Calculated properties

At the r2SCANh level, tetragonal strontium lanthanum silver hydride (SrLaAgH₆) (No. 107) shows a theoretical least direct gap of 2.05 eV, a density of 5.22 g/cm³ and an energy above competing phases of 73 meV/atom. According to HSEsol, ZrS3 (P21/m) has a net moment of 0.00 μB/atom. According to r2SCAN+rVV10, tetragonal ThS₂O₈ (No. 87) has a density of 4.24 g/cm³, an energy above competing phases of 24 meV/atom and a cohesive energy of 5.48 eV/atom. When ThS2O8 (phase not stated) is measured, the density is 4.225 g/cm³ (290 K). According to r2SCAN, hexagonal vanadium chromium boride (V₂CrB₆) (No. 191) has a largest atomic moment of 1.80 μB, a magnetisation of 0.25 T, a size of the spin polarisation at Fermi level of 11 % and a lead of parallel spins over the best other order of 3 meV per magnetic atom. At the r2SCAN level, cubic intermetallic Hf₂MnIn (No. 225) shows an energy of formation of -0.02 eV/atom. According to r2SCAN, monoclinic vanadium molybdenum carbide (VMo₂C₂) (No. 12) has an energy of formation of -0.30 eV/atom. According to r2SCAN+rVV10, CsGdZnTe3 (Cmcm) has a largest atomic moment of 7.02 μB, a magnetisation of 0.00 T and a lead of parallel spins over the best other order of -2 meV per magnetic atom. According to PBE, TlOs2O6 (Fd-3m) has a volume of 14.7 Å³/atom. According to r2SCAN, trigonal intermetallic Sr₈YNi (No. 164) has a net moment of 0.01 μB/atom. According to r2SCAN+rVV10, the (201̄) monoclinic Bi₂OCl₂F₂ surface (No. 12) has a surface energy of 0.26 J/m2. At the PBE level, orthorhombic Ta₄CeB₄C (No. 71) shows a theoretical band gap of 0.00 eV. At the PBE level, tetragonal intermetallic ScTa₃Os₂Pt₂ (No. 123) shows a volume of 16.8 Å³/atom.